Rb₃K₂NpO₆ (space group C2/m); DFT (r2SCAN); hull distance 0.0 meV atom⁻¹; cohesive energy Ec 4.30 eV per atom; calculated density 4.82 g/cm^3; E_form (SOC) -2.224 eV per atom
Zn₄Te₃Se (space group P4̄3m); r²SCAN+rVV10; zinc 3d occupation number per atom 10; occupied Zn 3d band centre relative to the VBM -6.86 eV; tellurium 5s occupation number per atom 1.9; occupied Te 5s band centre relative to the VBM -11.15 eV; tellurium 5p occupation number per atom 5.1; occupied Te 5p band centre relative to the VBM -2.41 eV
Cs₃Li₂PuCl₉ (space group P3̄m1); hybrid DFT (HSE06); calculated Eg 2.05 eV
Sr5Bi3 (space group P63/mcm); r²SCAN+rVV10; shear modulus μ 21.9 GPa; Young modulus 53.3 GPa; Poisson coefficient 0.21; calculated density 5.84 g/cm^3; modulus of hydrostatic compression 29.7 GPa; universal anisotropy index A^U 0.48 [measured: density = 5.77 g/cm³ (Mn5Si3 type, X-ray diffraction)]
Y5GaTe5 (space group C2/m); hybrid DFT (HSE06); calculated fundamental gap including spin–orbit effects 0.00 eV
CuSbS3 (space group R-3); r²SCAN+rVV10; ⟨q_Bader⟩(Cu) 0.55 e; ⟨q_Bader⟩(Sb) 1.66 e; ⟨q_Bader⟩(S) -0.74 e
Ba₃In₉Bi₂ (space group Immm); DFT (r2SCAN); Drude plasma energy ħΩ_p 3.82 eV; r.m.s. Fermi speed 6.43 ×10⁵ m/s; ρλ 22.8 ×10⁻¹⁶ Ω m²; lowest free-carrier plasma energy 2.89 eV; ωp,max 4.43 eV; resistivity × MFP along the best axis 17.6 ×10⁻¹⁶ Ω m²
Zr₃Ti₁₃ (space group Amm2); DFT (r2SCAN); ⟨q_Bader⟩(Zr) -0.23 e; ⟨q_Bader⟩(Ti) 0.05 e
Li₃CeY₂Se₆ (space group C2/m); DFT (r2SCAN); local magnetic moment on Ce 1.01 Bohr magnetons
ZnVMoO₄ (space group C2/c); r²SCAN+U; ⟨q_Bader⟩(Zn) 1.34 e; ⟨q_Bader⟩(V) 1.93 e; ⟨q_Bader⟩(Mo) 1.92 e; ⟨q_Bader⟩(O) -1.30 e
CsTlGeSeS₂ (space group C2/m); r²SCAN+rVV10; enthalpy of formation -0.82 eV per atom
CaInGe (space group C2/m); DFT (r2SCAN); single-crystal elastic constant C46 -10.5 GPa
Ni₂SbSe₃ (space group R3̄m); r²SCAN+rVV10; nickel 3d occupation number per atom 8.7; centre of gravity of the occupied Ni 3d states with respect to the Fermi energy -2.78 eV; antimony 5s occupation number per atom 1.9; centre of gravity of the occupied Sb 5s states with respect to the Fermi energy -9.37 eV; antimony 5p occupation number per atom 3.1; centre of gravity of the occupied Sb 5p states with respect to the Fermi energy -3.10 eV
rubidium scandium double tungstate (space group P3̄m1); DFT (r2SCAN); Sc NQCC (absolute value) 4.85 MHz; highest-frequency Sc NQR line 1.04 MHz; W-site Vzz 4.42 ×10²¹ V/m²; (Vxx − Vyy)/Vzz at the W site 0.00
NaCuPuTeSe2 (space group P21/m); r²SCAN+rVV10; enthalpy of formation -1.15 eV per atom
V₂IrPd (space group P4/mmm); DFT (r2SCAN); reflectance dip wavelength 480 nm; reflectance at the local minimum of the reflection spectrum 57 %